A free-standing 2D crystal of W3S4Se2 (Cm, #8) (1 layer) was studied in PET-OMAD-S (machine-learned potential) (remark: doubtful: it includes the strain energy of another functional's geometry), where its formation energy equals -0.79 eV atom⁻¹. Within HSE06@PBE, a neutral native S interstitial in Sb6SSe4Te4 (Cm, #8) (30-atom cell) is found to have a computed width of the largest electronic gap close to E_F of 0.561 eV and a computed E_LUMO − E_HOMO of 0.561 eV. Within DFT (LDA), the (11-20) surface of Pb3SSeTe (P3m1, #156) (8.6 Å film) is found to have an average distance from each atom to its closest neighbor of 2.794 Å, a geometric slab thickness excluding atomic radii of 6.764 Å and a shortest interatomic contact of 2.705 Å. Within DFT-r2SCAN, a neutral vacant W site (6-fold site) in HfNbW2C3 (R3m, #160) (28-atom cell) is found to have an electronic DOS in a window of about ±0.4 eV centered on the Fermi energy of 0.383 states/eV per atom.